Computed values

v2-sregTM gives Y3Sc2In2N7 (I4/mmm, No. 139) a mean electron effective mass of 0.23 electron masses. DFT-HSE06 predicts that LuGaO3 (R-3c) has a mean electron effective mass of 0.37 electron masses. DFT (LDA) predicts that CaAgGaSe2S (P1, No. 1) has a mean electron effective mass of 0.15 electron masses. DFT (LDA) predicts that LiInS2 (P3m1, No. 156) (remark: doubtful) has a mean electron effective mass of 0.56 electron masses. DFT-PBEsol predicts that InGaB2N4 (R3m, No. 160) has a mean electron effective mass of 0.31 electron masses. TASK gives LiScNiSi (F-43m, No. 216) a mean electron effective mass of 0.79 electron masses. WC gives Sr4CaS5 (I4/mmm, No. 139) (remark: doubtful) a mean electron effective mass of 0.38 electron masses. r2SCAN+D3(BJ) gives Rb4Ta3NbO12 (Im-3m) a mean electron effective mass of 0.43 electron masses. DFT-PBEsol predicts that BaCa2Bi2 (P-3m1, No. 164) has a mean electron effective mass of 0.48 electron masses. rev-vdW-DF2 predicts that Rb2CaZnF6 (Fm-3m, No. 225) has a mean electron effective mass of 0.51 electron masses. rVV10 predicts that Hf2PtS2Se4 (P3m1, No. 156) (remark: doubtful: the gap is so narrow that the bands may be inverted) has a mean electron effective mass of 0.54 electron masses. DFT-HSE06 gives Al6BAs7 (R3m, No. 160) a mean electron effective mass of 0.15 electron masses. DFT-HSE06 gives Sr2MgCrO6 (I4/m, No. 87) (remark: doubtful) a mean electron effective mass of 1.01 electron masses. DFT-r2SCAN predicts that Sr2GeSiN4 (I-4, No. 82) (remark: doubtful) has a mean electron effective mass of 0.34 electron masses. DFT-HSE06 predicts that Ga4AlAs3N2 (C2, No. 5) has a mean electron effective mass of 0.11 electron masses. mBJ predicts that Mg5SSe4 (Immm, No. 71) (remark: doubtful) has a mean electron effective mass of 0.34 electron masses. HISS gives In2Al4N3P3 (P3m1, No. 156) a mean electron effective mass of 0.20 electron masses. DFT-PBEsol gives LiLuS2 (P-3m1, No. 164) a mean electron effective mass of 0.50 electron masses. DFT-PBEsol predicts that NaZnP (P63/mmc, No. 194) has a mean electron effective mass of 0.13 electron masses. SG4 gives Ba3Ca3Sr2Ta4O18 (P-6, No. 174) a mean electron effective mass of 1.54 electron masses. TASK gives Rh2Bi2SeS (P21, No. 4) (remark: doubtful) a mean electron effective mass of 0.43 electron masses. DFT-HSE06 predicts that Sb2Te2O7 (C2/m, No. 12) (remark: doubtful) has a mean electron effective mass of 1.19 electron masses. DFT-r2SCAN predicts that Y2AlGaW2O12 (P-3, No. 147) has a mean electron effective mass of 1.13 electron masses. DFT-HSE06 predicts that HfZr2SiO8 (P-42m, No. 111) has a mean electron effective mass of 2.18 electron masses.